NiSn4 [Fddd] was studied in DFT (r2SCAN), where its R(450 nm) equals 68 %, its R(550 nm) equals 64 %, its R(633 nm) equals 66 % and its R(650 nm) equals 66 %. Li3Pu2ZrS6 [C2/m] was studied in DFT (r2SCAN), where its ρ × λ (worst axis) equals 277 ×10⁻¹⁶ Ω m² and its transport spin polarization equals 100 %. Within DFT (r2SCAN), triclinic Au8InSb4 [P-1] is found to have a density of states at the Fermi energy including spin-orbit interaction of 0.36 per eV per atom. Within DFT (r2SCAN), monoclinic La4Rh2Ag5 [P2/m] is found to have a ρ × λ (worst axis) of 39.1 ×10⁻¹⁶ Ω m². NaAgNpS3 [P21/m] was studied in DFT (r2SCAN), where its V/N equals 23.9 Å³/atom. Within r2SCAN+rVV10, monoclinic Cs2LaPuS4 [P2/m] is found to have a net magnetic moment μ of 0.62 μB per atom. rhombohedral Na3Pa3UN8 [R-3m] was studied in DFT (r2SCAN), where its electric field gradient (EFG) Vzz at sodium nuclei equals -0.66 ×10²¹ V/m², its EFG asymmetry parameter η at the Na site equals 0.25, its Na quadrupolar coupling constant CQ (absolute value) equals 1.67 MHz, its highest pure quadrupole resonance frequency of sodium equals 0.844 MHz, its electric field gradient (EFG) Vzz at protactinium nuclei equals 86.4 ×10²¹ V/m² and its EFG asymmetry parameter η at the Pa site equals 0.14. YbAgO2 [R-3m] was studied in DFT (r2SCAN), where its electron DOS effective mass equals 19 m0, its effective density of states for electrons at T = 300 K equals 2.1e+21 per cm³, its energy separation to the next conduction band of the same spin equals 1.58 eV, its valence-band hole effective mass equals 2.6 m0, its density of states effective mass of holes equals 3.6 m0 and its Nv at 300 K equals 1.7e+20 per cm³. hexagonal Hf2Zr6Fe [P-62m] was studied in DFT (r2SCAN), where its avg. Bader charge (Hf) equals -1.07 e, its avg. Bader charge (Zr) equals 0.71 e and its avg. Bader charge (Fe) equals -2.10 e. Within r2SCAN+U, cubic TiV2O4 [Fd-3m] is found to have a Pugh's ratio B/G of 2.68, a longitudinal wave velocity of 7.69 km/s, a transverse speed of sound of 3.84 km/s, a mean sound velocity vm of 4.31 km/s, a T_Debye of 576 K and an amorphous limit of the lattice thermal conductivity of 1.7 W m-1 K-1. tetragonal Ca2RhPd3As4 [P-4m2] was studied in DFT (r2SCAN), where its formation energy from the elements equals -0.77 eV atom⁻¹. Within r2SCAN+U, trigonal Sr3Fe2ScO9 [P-3m1] is found to have a V/N of 11.8 Å³/atom.